First-principles data

## SrMnOsO$_{4}$ (I4mm, #107)
DFT-r2SCAN results
calculated band gap: 0.0 eV